DFT results

formula; system; functional; remark; result
N_O in amorphous In-Ga oxide (In:Ga = 3:1); site: O, original bonds: O–Ga 1.84 Å, O–Ga 1.88 Å, O–In 2.18 Å; r2SCAN; "a learned potential made the glass; not checked against measurements, and a related check on crystals missed; one site in one model"; "O vacancy filling energy relative to ½N2 (q = 0 empty, q = -1 filled, EF at the CBM, negative if exothermic) 0.25 eV; O vacancy filling energy relative to ½N2 (q = +2 empty, q = -1 filled, EF at the CBM, negative if exothermic) 0.67 eV"
F_O in amorphous In-Ga oxide (In:Ga = 1:5); site: O, original bonds: O–Ga 1.82 Å, O–Ga 1.85 Å, O–In 2.13 Å; HSE06; "a learned potential made the glass; not checked against measurements; one site in one model"; "O vacancy filling energy relative to ½F2 (q = 0 empty, q = +1 filled, EF at the CBM, negative if exothermic) -3.91 eV; O vacancy filling energy relative to ½F2 (q = +2 empty, q = +1 filled, EF at the CBM, negative if exothermic) -5.79 eV"
N occupying the oxygen site in amorphous 1:4:1 In-Ga-Zn oxide; substitution at O sites coordinated to 1 In and 2 Ga, mean of 3 sites; HSE06; "a learned potential made the glass; not checked against measurements, and a related check on crystals missed"; "O vacancy filling energy relative to ½N2 (q = 0 empty, q = -1 filled, EF at the CBM, negative if exothermic) -0.15 eV; O vacancy filling energy relative to ½N2 (q = +2 empty, q = -1 filled, EF at the CBM, negative if exothermic) 0.00 eV"
single F-for-O substitution in an amorphous InGaZnO4 model obtained by cooling at 270 K ps⁻¹; at an O site with original Ga–O bonds of 1.90 and 2.04 Å and In–O bonds of 2.12 and 2.30 Å; HSE06; "a learned potential made the glass; not checked against measurements; one site in one model"; "O vacancy filling energy relative to ½F2 (q = 0 empty, q = +1 filled, EF at the CBM, negative if exothermic) -4.65 eV; O vacancy filling energy relative to ½F2 (q = +2 empty, q = +1 filled, EF at the CBM, negative if exothermic) -3.51 eV"
N_O in amorphous In-Ga oxide (In:Ga = 1:2); site: O, original bonds: O–Ga 1.84 Å, O–Ga 1.88 Å, O–In 2.17 Å; r2SCAN; "a learned potential made the glass; not checked against measurements, and a related check on crystals missed; one site in one model"; "O vacancy filling energy relative to ½N2 (q = 0 empty, q = -1 filled, EF at the CBM, negative if exothermic) -0.33 eV; O vacancy filling energy relative to ½N2 (q = +2 empty, q = -1 filled, EF at the CBM, negative if exothermic) 1.28 eV"
F on O's site in amorphous In-Ga-Zn oxide (In:Ga:Zn = 2:1:3); at an O site originally bonded to In at 2.10 Å, In at 2.10 Å, Zn at 2.17 Å, In at 2.26 Å; DD-PBE0; "a learned potential made the glass; not checked against measurements; one site in one model"; "O vacancy filling energy relative to ½F2 (q = 0 empty, q = +1 filled, EF at the CBM, negative if exothermic) -4.74 eV; O vacancy filling energy relative to ½F2 (q = +2 empty, q = +1 filled, EF at the CBM, negative if exothermic) -4.53 eV"
N occupying the oxygen site in amorphous 2:1:2 In-Ga-Zn oxide; O site originally coordinated by Ga (1.90 Å) and three Zn (2.05, 2.05 and 2.05 Å); HSE06; "a learned potential made the glass; not checked against measurements, and a related check on crystals missed; one site in one model"; "O vacancy filling energy relative to ½N2 (q = 0 empty, q = -1 filled, EF at the CBM, negative if exothermic) -0.09 eV; O vacancy filling energy relative to ½N2 (q = +2 empty, q = -1 filled, EF at the CBM, negative if exothermic) 0.82 eV"
N on O's site in amorphous In-Ga-Zn oxide (In:Ga:Zn = 3:2:1); at an O site originally bonded to In at 2.08 Å, In at 2.13 Å, In at 2.27 Å; HISS; "a learned potential made the glass; not checked against measurements, and a related check on crystals missed; one site in one model"; "O vacancy filling energy relative to ½N2 (q = 0 empty, q = -1 filled, EF at the CBM, negative if exothermic) 0.18 eV; O vacancy filling energy relative to ½N2 (q = +2 empty, q = -1 filled, EF at the CBM, negative if exothermic) -0.96 eV"
N_O in amorphous In-Zn oxide (In:Zn = 1:5); at an O site with original Zn–O bonds of 1.98 and 2.01 Å and In–O bonds of 2.16 and 2.23 Å; r2SCAN; "a learned potential made the glass; not checked against measurements, and a related check on crystals missed; one site in one model"; "O vacancy filling energy relative to ½N2 (q = 0 empty, q = -1 filled, EF at the CBM, negative if exothermic) 0.31 eV; O vacancy filling energy relative to ½N2 (q = +2 empty, q = -1 filled, EF at the CBM, negative if exothermic) 0.72 eV"
N occupying the oxygen site in amorphous 3:1:1 In-Ga-Zn oxide; O site, d(In–O) = 2.06, 2.06, 2.17 Å in the defect-free cell; HSE06; "a learned potential made the glass; not checked against measurements, and a related check on crystals missed; one site in one model"; "O vacancy filling energy relative to ½N2 (q = 0 empty, q = -1 filled, EF at the CBM, negative if exothermic) 1.28 eV; O vacancy filling energy relative to ½N2 (q = +2 empty, q = -1 filled, EF at the CBM, negative if exothermic) 0.72 eV"
Cl_O in amorphous Ga-Zn oxide (Ga:Zn = 5:1); O site, d(Ga–O) = 1.87, 1.93, 1.95 Å in the defect-free cell; HSE06; "a learned potential made the glass; not checked against measurements; one site in one model; includes a lasting rearrangement of the glass"; "O vacancy filling energy relative to ½Cl2 (q = 0 empty, q = +1 filled, EF at the CBM, negative if exothermic) -0.85 eV; O vacancy filling energy relative to ½Cl2 (q = +2 empty, q = +1 filled, EF at the CBM, negative if exothermic) -1.63 eV"
F_O in amorphous In-Zn oxide (In:Zn = 2:1); O site, d(O–In) = 2.07, 2.15, 2.23, 2.52 Å in the pristine structure; DD-PBE0; "a learned potential made the glass; not checked against measurements; one site in one model"; "O vacancy filling energy relative to ½F2 (q = 0 empty, q = +1 filled, EF at the CBM, negative if exothermic) -3.95 eV; O vacancy filling energy relative to ½F2 (q = +2 empty, q = +1 filled, EF at the CBM, negative if exothermic) -4.81 eV"
Cl occupying the oxygen site in amorphous 4:2:3 In-Ga-Zn oxide; O site, d(In–O) = 2.05, 2.10, 2.11 Å in the defect-free cell; r2SCAN; "a learned potential made the glass; not checked against measurements; one site in one model"; "O vacancy filling energy relative to ½Cl2 (q = 0 empty, q = +1 filled, EF at the CBM, negative if exothermic) -1.85 eV; O vacancy filling energy relative to ½Cl2 (q = +2 empty, q = +1 filled, EF at the CBM, negative if exothermic) -1.80 eV"
F_O in amorphous In-Zn oxide (In:Zn = 5:1); O site, d(O–In) = 2.08, 2.13, 2.17, 2.27 Å in the pristine structure; HSE06 (relaxed in HSE06); "a learned potential made the glass; not checked against measurements; one site in one model; includes a lasting rearrangement of the glass"; "O vacancy filling energy relative to ½F2 (q = 0 empty, q = +1 filled, EF at the CBM, negative if exothermic) -4.83 eV; O vacancy filling energy relative to ½F2 (q = +2 empty, q = +1 filled, EF at the CBM, negative if exothermic) -4.10 eV"
F_O in amorphous In-Zn oxide (In:Zn = 1:1); O site, original bond lengths Zn–O 1.96 Å, In–O 2.09 Å, In–O 2.14 Å, Zn–O 2.22 Å; DD-PBE0; "a learned potential made the glass; not checked against measurements; one site in one model"; "O vacancy filling energy relative to ½F2 (q = 0 empty, q = +1 filled, EF at the CBM, negative if exothermic) -4.55 eV; O vacancy filling energy relative to ½F2 (q = +2 empty, q = +1 filled, EF at the CBM, negative if exothermic) -4.36 eV"
N_O in amorphous Ga-Zn oxide (Ga:Zn = 1:5); O site originally coordinated by Ga (1.82 Å) and three Zn (1.96, 2.02 and 2.38 Å); HSE06; "a learned potential made the glass; not checked against measurements, and a related check on crystals missed; one site in one model"; "O vacancy filling energy relative to ½N2 (q = 0 empty, q = -1 filled, EF at the CBM, negative if exothermic) 0.08 eV; O vacancy filling energy relative to ½N2 (q = +2 empty, q = -1 filled, EF at the CBM, negative if exothermic) -1.41 eV"
Cl occupying the oxygen site in amorphous 1:1:2 In-Ga-Zn oxide; averaged over sites; HSE06; "a learned potential made the glass; not checked against measurements"; O vacancy filling energy relative to ½Cl2 (q = +2 empty, q = +1 filled, EF at the CBM, negative if exothermic) -2.23 eV
nitrogen substituting for oxygen in amorphous Ga2O3; O site, d(Ga–O) = 1.86, 1.89, 1.96 Å in the defect-free cell; HISS; "a learned potential made the glass; not checked against measurements, and a related check on crystals missed; one site in one model"; "O vacancy filling energy relative to ½N2 (q = 0 empty, q = -1 filled, EF at the CBM, negative if exothermic) -1.91 eV; O vacancy filling energy relative to ½N2 (q = +2 empty, q = -1 filled, EF at the CBM, negative if exothermic) -4.03 eV"
Cl on O's site in amorphous In2O3; at an O site originally bonded to In at 2.05 Å, In at 2.11 Å, In at 2.20 Å, In at 2.23 Å; HSE06 (relaxed in HSE06); "a learned potential made the glass; not checked against measurements; one site in one model"; "O vacancy filling energy relative to ½Cl2 (q = 0 empty, q = +1 filled, EF at the CBM, negative if exothermic) -1.27 eV; O vacancy filling energy relative to ½Cl2 (q = +2 empty, q = +1 filled, EF at the CBM, negative if exothermic) -1.08 eV"
F_O in amorphous Ga-Zn oxide (Ga:Zn = 2:1); O site, d(Ga–O) = 1.84, 1.86, 1.87 Å in the defect-free cell; HSE06 (relaxed in HSE06); "a learned potential made the glass; not checked against measurements; one site in one model"; "O vacancy filling energy relative to ½F2 (q = 0 empty, q = +1 filled, EF at the CBM, negative if exothermic) -3.68 eV; O vacancy filling energy relative to ½F2 (q = +2 empty, q = +1 filled, EF at the CBM, negative if exothermic) -5.55 eV"
F_O in amorphous In-Zn oxide (In:Zn = 1:2); averaged over sites; DD-PBE0; "a learned potential made the glass; not checked against measurements; the sites that gave a value needn't be typical"; O vacancy filling energy relative to ½F2 (q = 0 empty, q = +1 filled, EF at the CBM, negative if exothermic) -4.09 eV
Cl occupying the oxygen site in amorphous 1:2:1 In-Ga-Zn oxide; local environment of the original O: Ga–O 1.84 and 1.93 Å, In–O 2.10 Å, Zn–O 2.30 Å; HSE06; "a learned potential made the glass; not checked against measurements; one site in one model; includes a lasting rearrangement of the glass"; "O vacancy filling energy relative to ½Cl2 (q = 0 empty, q = +1 filled, EF at the CBM, negative if exothermic) -0.87 eV; O vacancy filling energy relative to ½Cl2 (q = +2 empty, q = +1 filled, EF at the CBM, negative if exothermic) -1.61 eV"
F_O in amorphous In-Zn oxide (In:Zn = 1:3); site: O, original first shell: 3 Zn at 1.93/2.02/2.03 Å + 1 In at 2.11 Å; HISS; "a learned potential made the glass; not checked against measurements; one site in one model"; "O vacancy filling energy relative to ½F2 (q = 0 empty, q = +1 filled, EF at the CBM, negative if exothermic) -4.22 eV; O vacancy filling energy relative to ½F2 (q = +2 empty, q = +1 filled, EF at the CBM, negative if exothermic) -5.22 eV"
N on O's site in amorphous Ga-Zn oxide (Ga:Zn = 1:2); at an O site originally bonded to Zn at 1.90 Å, Zn at 1.92 Å, Zn at 1.95 Å, Zn at 2.04 Å; HSE06; "a learned potential made the glass; not checked against measurements, and a related check on crystals missed; one site in one model"; "O vacancy filling energy relative to ½N2 (q = 0 empty, q = -1 filled, EF at the CBM, negative if exothermic) 0.43 eV; O vacancy filling energy relative to ½N2 (q = +2 empty, q = -1 filled, EF at the CBM, negative if exothermic) -0.36 eV"